{"compound": "V2CGe", "space_group": "R3m", "system": "(11-20) surface, 7.4 Å film", "method": "GGA-PBEsol", "density of states within about 0.2 eV of the Fermi energy [states/eV per atom]": 0.761, "near-EF spin polarization [%]": 14.81, "largest single-site spin moment (m_max) [Bohr magnetons]": 0.481}
{"compound": "Nb8 Pd1", "system": "(001)-cut slab, approx. thickness: 14 Å, orientation: {110} (parent cubic basis), substitution: Zr for outermost Nb", "method": "HISS+SOC", "electron work function [eV]": 4.5}
{"compound": "rhombohedral Pd2 Te3", "space_group": "R-3m", "system": "neutral antisite palladium on the tellurium sublattice (3-fold site), supercell of 35 atoms", "method": "r2SCAN+D3(BJ)", "density of states within about 0.4 eV of the Fermi energy [states/eV per atom]": 0.512}
{"compound": "Ni2As", "space_group": "Fm-3m", "system": "(111) surface, 6.2 Å film", "method": "r2SCAN+rVV10", "specific surface energy [J/m2]": 0.8}
{"compound": "monoclinic Fe1 In7 Se8", "space_group": "Pm", "system": "mid pair", "method": "r2SCAN+D3(BJ)", "net spin magnetisation per cell [Bohr magnetons]": 8, "largest single-site spin moment (m_max) [Bohr magnetons]": 3.461}
{"compound": "rhombohedral Al1 Ba2 Pd6 Sb1 (11-20) surface", "space_group": "R-3m", "system": "6.8 Å thick layer", "method": "optB88-vdW", "remark": "doubtful: the cells may differ in a second way, such as a distortion that only some of them made, so their differences needn't come from the stated change", "electron work function [eV]": 4.0}
{"compound": "tetragonal Al5 Co1 Rh4 (110) surface", "space_group": "P4/mmm", "system": "8.3 Å thick layer", "method": "r2SCAN+rVV10", "specific surface energy [J/m2]": 2.4}
{"compound": "hexagonal B1 Ir1 (11-20) surface", "space_group": "P-6m2", "system": "7.5 Å thick layer", "method": "r2SCAN+SOC", "calculated electronic band gap [eV]": 0.0}
{"compound": "Ag4 Cu1", "system": "(001)-cut slab, slab thickness ca. 9 Å, Miller indices {111} referred to the underlying cubic lattice", "method": "GGA-PBEsol", "electron work function [eV]": 4.7}
{"compound": "rhombohedral At1 Ca2 Sb1", "space_group": "R-3m", "system": "neutral astatine vacancy defect, supercell of 28 atoms", "method": "TPSS", "net spin magnetisation per cell [Bohr magnetons]": 1, "largest single-site spin moment (m_max) [Bohr magnetons]": 0.014}
{"compound": "monoclinic Al1 Ga1 S2 Se1 (010) surface", "space_group": "Cm", "system": "11.2 Å thick layer", "method": "WC", "calculated electronic band gap [eV]": 1.9}
{"compound": "elpasolite-type Cs2NaAlF6 (110) surface", "system": "9.1 Å thick layer", "method": "r2SCAN+D3(BJ)+SOC", "remark": "doubtful: it includes the strain energy of another functional's geometry", "specific surface energy [J/m2]": 0.5}